DFT results

Pt2 Si2 U1 (I4/mmm, tetragonal) | DFT-PBEsol | a: 3.987 Å | c lattice constant: 10.35 Å | mass per unit volume: 13.81 g/cm³ | average nearest-neighbor distance: 2.506 Å
Ca4Cu4TeSSe4 (P-1) | DFT-PBEsol | electron effective mass m*: 0.32 mₑ
Al4 Ca1 Mg4 N8 Sr1 (P1, triclinic) | DFT-PBEsol | calculated band gap: 2.31 eV
Sr2AuSbO6 (C2/m) | PBEsol+D3(BJ) | calculated band gap: 1.90 eV